Computed values

ZrCo5NiSi6 (zirconium cobalt nickel silicide) (space group Cmm2) | LAK (remark: doubtful: it includes the strain energy of another functional's geometry) | E_mix (ref. ZrCo6Si6 and ZrNi6Si6, both P6/mmm) 15.84 meV/atom